Calculated properties

hexagonal Zn3Pd2Hf3 (space group P-62m) by DFT-r2SCAN -> 5d orbital population per Hf atom (occupied states) 3.2, centre of gravity of the occupied Hf 5d states with respect to the Fermi energy -2.48 eV, 4d orbital population per Pd atom (occupied states) 9.1, centre of gravity of the occupied Pd 4d states with respect to the Fermi energy -4.48 eV, 3d orbital population per Zn atom (occupied states) 9.9, centre of gravity of the occupied Zn 3d states with respect to the Fermi energy -7.31 eV
orthorhombic AuCuRhSc (space group Pmmm) by DFT-r2SCAN -> 5d orbital population per Au atom (occupied states) 9.6, centre of gravity of the occupied Au 5d states with respect to the Fermi energy -5.65 eV